PBEsol predicts that ZrTaWC3 (P-3m1) has a density of states N(E) averaged over approximately E<sub>F</sub> ± 0.4 eV of 0.326 states/eV per atom.

PBEsol gives LaPd3N2I2 (Cc) a density of states N(E) averaged over approximately E<sub>F</sub> ± 0.4 eV of 0.363 states/eV per atom.

rev-vdW-DF2 gives ordered Ta<sub>0.5</sub>Nb<sub>0.5</sub>P (Fmm2) a density of states N(E) averaged over approximately E<sub>F</sub> ± 0.4 eV of 0.234 states/eV per atom.

PBE gives ZrNb5N6 (C2/m) a density of states N(E) averaged over approximately E<sub>F</sub> ± 0.4 eV of 0.451 states/eV per atom.

PBE gives Pd8In3Sn (P-6m2) a density of states N(E) averaged over approximately E<sub>F</sub> ± 0.4 eV of 0.397 states/eV per atom.

PBE predicts that NbMo<sub>2</sub>TiO<sub>8</sub> (Cmm2) (on the lattice of TiV2NbO8) has a density of states N(E) averaged over approximately E<sub>F</sub> ± 0.4 eV of 0.389 states/eV per atom.

PBEsol predicts that Sc<sub>3</sub>B<sub>5</sub>As<sub>8</sub> (Pm) (on the lattice of Al3B5As8) has a density of states N(E) averaged over approximately E<sub>F</sub> ± 0.4 eV of 0.341 states/eV per atom.

PBE predicts that Ni<sub>2</sub>VRuSi<sub>8</sub> (P4/mmm) has a density of states N(E) averaged over approximately E<sub>F</sub> ± 0.4 eV of 0.444 states/eV per atom, a DOS spin polarization near E<sub>F</sub> of 19.45 % and a maximum atom-resolved spin moment of 1.183 μB.

r²SCAN+rVV10 gives ordered WSe<sub>0.5</sub>Te<sub>1.5</sub> (Pm) (+3% uniaxial strain along [010]) a density of states N(E) averaged over approximately E<sub>F</sub> ± 0.4 eV of 0.235 states/eV per atom.

PBEsol predicts that VW<sub>3</sub>S<sub>5</sub>Se<sub>3</sub> (P3m1) (+2% biaxial strain in the (0001) plane) has a density of states N(E) averaged over approximately E<sub>F</sub> ± 0.4 eV of 0.172 states/eV per atom, a DOS spin polarization near E<sub>F</sub> of -19.81 % and a maximum atom-resolved spin moment of 0.913 μB.

PBEsol gives Ru<sub>3</sub>TaTi<sub>2</sub> (Cmmm) (+2.25% shear strain between [001] and [100]) (remark: doubtful) a density of states N(E) averaged over approximately E<sub>F</sub> ± 0.4 eV of 0.578 states/eV per atom.

PBE+D3(BJ) gives PtSn<sub>2</sub>TiS<sub>8</sub> (P2/m) (-0.75% uniaxial strain along [100]) a density of states N(E) averaged over approximately E<sub>F</sub> ± 0.4 eV of 0.164 states/eV per atom, a total energy per atom referenced to zero strain of 0.512 meV atom⁻¹ and a uniaxial normal stress (compression negative) of -0.938 GPa.